r2SCAN+rVV10 predicts that a top Cd atom (originally bonded to 7 F) carrying 1 acac (the surface has 1 F fewer) on CdF2(111) (1.50 nm² cell) has a Bader charge of the Cd atom of 1.52 e, a Q_Bader(ligands, total) of -0.57 e, a distance the Cd atom is displaced outwards of 0.05 Å, a shortest cadmium–surface bond length of 2.26 Å and a no. of Cd-surface bonds left of 6.
r2SCAN+rVV10 gives Cd on Mo's site in 2H-MoTe2 in P63/mmc (remark: this charge state isn't settled) a Bader charge of the Cd atom in charge state +1 of 0.47 e, a Bader charge of the Cd atom in charge state 0 of 0.52 e, a Bader charge of the Cd atom in charge state -1 of 0.54 e, a Bader charge of the Cd atom in charge state -2 of 0.58 e and a Bader charge of the Cd atom in charge state -3 of 0.58 e.